{"compound": "Ge-Te-As-Sb glass (31 at.% Te, 20 at.% As and 8 at.% Sb, balance Ge)", "method": "r2SCAN+rVV10", "remark": "a learned potential made the glass", "constant-volume specific heat (harmonic approximation, 500 K) [kJ/(kg K)]": 0.261, "constant-volume specific heat (harmonic approximation, 600 K) [kJ/(kg K)]": 0.262}
{"compound": "glassy Co-Fe-P (29 at.% Fe and 20 at.% P, balance Co)", "method": "DFT (r2SCAN)", "remark": "a learned potential made the glass", "constant-volume specific heat (harmonic approximation, 500 K) [kJ/(kg K)]": 0.459, "constant-volume specific heat (harmonic approximation, 600 K) [kJ/(kg K)]": 0.464}
{"compound": "Si-K-B-O glass (cation ratio Si:K:B = 50:30:20)", "method": "r2SCAN+rVV10", "remark": "a learned potential made the glass; the cells have voids", "constant-volume specific heat (harmonic approximation, 100 K) [kJ/(kg K)]": 0.355, "constant-volume specific heat (harmonic approximation, 150 K) [kJ/(kg K)]": 0.489, "constant-volume specific heat (harmonic approximation, 200 K) [kJ/(kg K)]": 0.596, "constant-volume specific heat (harmonic approximation, 250 K) [kJ/(kg K)]": 0.685, "constant-volume specific heat (harmonic approximation, 300 K) [kJ/(kg K)]": 0.760, "constant-volume specific heat (harmonic approximation, 400 K) [kJ/(kg K)]": 0.876}
{"compound": "amorphous Fe79W13Ta8", "method": "DFT (r2SCAN)", "remark": "a learned potential made the glass", "constant-volume specific heat (harmonic approximation, 500 K) [kJ/(kg K)]": 0.294, "constant-volume specific heat (harmonic approximation, 600 K) [kJ/(kg K)]": 0.297}
{"compound": "Si-B-O glass (cation ratio Si:B = 56:44)", "method": "r2SCAN+rVV10", "remark": "a learned potential made the glass; the cells have voids", "constant-volume specific heat (harmonic approximation, 100 K) [kJ/(kg K)]": 0.294, "constant-volume specific heat (harmonic approximation, 150 K) [kJ/(kg K)]": 0.443, "constant-volume specific heat (harmonic approximation, 200 K) [kJ/(kg K)]": 0.573, "constant-volume specific heat (harmonic approximation, 250 K) [kJ/(kg K)]": 0.687, "constant-volume specific heat (harmonic approximation, 300 K) [kJ/(kg K)]": 0.785, "constant-volume specific heat (harmonic approximation, 400 K) [kJ/(kg K)]": 0.943}
{"compound": "S-Sb-Se-Ge glass (31 at.% Sb, 25 at.% Se and 11 at.% Ge, balance S)", "method": "r2SCAN+rVV10", "remark": "a learned potential made the glass", "constant-volume specific heat (harmonic approximation, 500 K) [kJ/(kg K)]": 0.320, "constant-volume specific heat (harmonic approximation, 600 K) [kJ/(kg K)]": 0.322}
{"compound": "glassy Ti-Ca-Si-W (24 at.% Ca, 12 at.% Si and 6 at.% W, balance Ti)", "method": "DFT (r2SCAN)", "remark": "a learned potential made the glass; the alloy has partly unmixed", "constant-volume specific heat (harmonic approximation, 100 K) [kJ/(kg K)]": 0.286, "constant-volume specific heat (harmonic approximation, 150 K) [kJ/(kg K)]": 0.370, "constant-volume specific heat (harmonic approximation, 200 K) [kJ/(kg K)]": 0.412, "constant-volume specific heat (harmonic approximation, 250 K) [kJ/(kg K)]": 0.435, "constant-volume specific heat (harmonic approximation, 300 K) [kJ/(kg K)]": 0.448, "constant-volume specific heat (harmonic approximation, 400 K) [kJ/(kg K)]": 0.462}
{"compound": "amorphous Ta61Mg39 oxide", "method": "r2SCAN+rVV10", "remark": "a learned potential made the glass", "constant-volume specific heat (harmonic approximation, 100 K) [kJ/(kg K)]": 0.144, "constant-volume specific heat (harmonic approximation, 150 K) [kJ/(kg K)]": 0.219, "constant-volume specific heat (harmonic approximation, 200 K) [kJ/(kg K)]": 0.278, "constant-volume specific heat (harmonic approximation, 250 K) [kJ/(kg K)]": 0.322, "constant-volume specific heat (harmonic approximation, 300 K) [kJ/(kg K)]": 0.355, "constant-volume specific heat (harmonic approximation, 400 K) [kJ/(kg K)]": 0.399}
{"compound": "(Zr0.49Si0.35Hf0.16)O2 glass", "method": "r2SCAN+rVV10", "remark": "a learned potential made the glass", "constant-volume specific heat (harmonic approximation, 500 K) [kJ/(kg K)]": 0.556, "constant-volume specific heat (harmonic approximation, 600 K) [kJ/(kg K)]": 0.580}
{"compound": "amorphous Ge16S84", "method": "r2SCAN+rVV10", "remark": "a learned potential made the glass", "constant-volume specific heat (harmonic approximation, 500 K) [kJ/(kg K)]": 0.614, "constant-volume specific heat (harmonic approximation, 600 K) [kJ/(kg K)]": 0.624}
{"compound": "IGTO glass (Sn:Ga:In = 79:13:8)", "method": "r2SCAN+rVV10", "remark": "a learned potential made the glass", "constant-volume specific heat (harmonic approximation, 100 K) [kJ/(kg K)]": 0.157, "constant-volume specific heat (harmonic approximation, 150 K) [kJ/(kg K)]": 0.237, "constant-volume specific heat (harmonic approximation, 200 K) [kJ/(kg K)]": 0.299, "constant-volume specific heat (harmonic approximation, 250 K) [kJ/(kg K)]": 0.347, "constant-volume specific heat (harmonic approximation, 300 K) [kJ/(kg K)]": 0.382, "constant-volume specific heat (harmonic approximation, 400 K) [kJ/(kg K)]": 0.426}
{"compound": "Ni-B-P glass (29 at.% B and 23 at.% P, balance Ni)", "method": "DFT (r2SCAN)", "remark": "a learned potential made the glass", "constant-volume specific heat (harmonic approximation, 100 K) [kJ/(kg K)]": 0.245, "constant-volume specific heat (harmonic approximation, 150 K) [kJ/(kg K)]": 0.358, "constant-volume specific heat (harmonic approximation, 200 K) [kJ/(kg K)]": 0.435, "constant-volume specific heat (harmonic approximation, 250 K) [kJ/(kg K)]": 0.487, "constant-volume specific heat (harmonic approximation, 300 K) [kJ/(kg K)]": 0.523, "constant-volume specific heat (harmonic approximation, 400 K) [kJ/(kg K)]": 0.569}
{"compound": "ITO glass (In:Sn = 64:36)", "method": "r2SCAN+rVV10", "remark": "a learned potential made the glass", "constant-volume specific heat (harmonic approximation, 500 K) [kJ/(kg K)]": 0.422, "constant-volume specific heat (harmonic approximation, 600 K) [kJ/(kg K)]": 0.435}
{"compound": "glassy Fe-P (21 at.% P, balance Fe)", "method": "DFT (r2SCAN)", "remark": "a learned potential made the glass", "constant-volume specific heat (harmonic approximation, 500 K) [kJ/(kg K)]": 0.475, "constant-volume specific heat (harmonic approximation, 600 K) [kJ/(kg K)]": 0.480}
{"compound": "amorphous Si91Zr9 oxynitride with 50% N", "method": "r2SCAN+rVV10", "remark": "a learned potential made the glass", "constant-volume specific heat (harmonic approximation, 500 K) [kJ/(kg K)]": 0.879, "constant-volume specific heat (harmonic approximation, 600 K) [kJ/(kg K)]": 0.940}
{"compound": "Zn-Si-Sn-O glass (cation ratio Zn:Si:Sn = 56:30:14)", "method": "r2SCAN+rVV10", "remark": "a learned potential made the glass", "constant-volume specific heat (harmonic approximation, 100 K) [kJ/(kg K)]": 0.227, "constant-volume specific heat (harmonic approximation, 150 K) [kJ/(kg K)]": 0.329, "constant-volume specific heat (harmonic approximation, 200 K) [kJ/(kg K)]": 0.407, "constant-volume specific heat (harmonic approximation, 250 K) [kJ/(kg K)]": 0.468, "constant-volume specific heat (harmonic approximation, 300 K) [kJ/(kg K)]": 0.516, "constant-volume specific heat (harmonic approximation, 400 K) [kJ/(kg K)]": 0.581}
{"compound": "glassy Fe-B-Hf-Co (20 at.% B, 13 at.% Hf and 10 at.% Co, balance Fe)", "method": "DFT (r2SCAN)", "remark": "a learned potential made the glass", "constant-volume specific heat (harmonic approximation, 500 K) [kJ/(kg K)]": 0.374, "constant-volume specific heat (harmonic approximation, 600 K) [kJ/(kg K)]": 0.380}
{"compound": "Si22.7Y14.5O54N8.8 glass", "method": "r2SCAN+rVV10", "remark": "a learned potential made the glass", "constant-volume specific heat (harmonic approximation, 500 K) [kJ/(kg K)]": 0.708, "constant-volume specific heat (harmonic approximation, 600 K) [kJ/(kg K)]": 0.746}
{"compound": "glassy Zr-Cu (38 at.% Cu, balance Zr)", "method": "DFT (r2SCAN)", "remark": "a learned potential made the glass", "constant-volume specific heat (harmonic approximation, 500 K) [kJ/(kg K)]": 0.304, "constant-volume specific heat (harmonic approximation, 600 K) [kJ/(kg K)]": 0.305}
{"compound": "S-Ge-Te-Se glass (28 at.% Ge, 22 at.% Te and 7 at.% Se, balance S)", "method": "r2SCAN+rVV10", "remark": "a learned potential made the glass", "constant-volume specific heat (harmonic approximation, 500 K) [kJ/(kg K)]": 0.356, "constant-volume specific heat (harmonic approximation, 600 K) [kJ/(kg K)]": 0.359}
{"compound": "Se-Ge glass (8 at.% Ge, balance Se)", "method": "r2SCAN+rVV10", "remark": "a learned potential made the glass", "constant-volume specific heat (harmonic approximation, 500 K) [kJ/(kg K)]": 0.312, "constant-volume specific heat (harmonic approximation, 600 K) [kJ/(kg K)]": 0.314}
{"compound": "ITO glass (In:Sn = 75:25)", "method": "r2SCAN+rVV10", "remark": "a learned potential made the glass", "constant-volume specific heat (harmonic approximation, 100 K) [kJ/(kg K)]": 0.163, "constant-volume specific heat (harmonic approximation, 150 K) [kJ/(kg K)]": 0.236, "constant-volume specific heat (harmonic approximation, 200 K) [kJ/(kg K)]": 0.292, "constant-volume specific heat (harmonic approximation, 250 K) [kJ/(kg K)]": 0.333, "constant-volume specific heat (harmonic approximation, 300 K) [kJ/(kg K)]": 0.362, "constant-volume specific heat (harmonic approximation, 400 K) [kJ/(kg K)]": 0.399}
{"compound": "Ge-As-Se glass (33 at.% As and 32 at.% Se, balance Ge)", "method": "r2SCAN+rVV10", "remark": "a learned potential made the glass", "constant-volume specific heat (harmonic approximation, 500 K) [kJ/(kg K)]": 0.324, "constant-volume specific heat (harmonic approximation, 600 K) [kJ/(kg K)]": 0.326}
{"compound": "(Sn0.71Hf0.29)O2 glass", "method": "r2SCAN+rVV10", "remark": "a learned potential made the glass", "constant-volume specific heat (harmonic approximation, 500 K) [kJ/(kg K)]": 0.397, "constant-volume specific heat (harmonic approximation, 600 K) [kJ/(kg K)]": 0.410}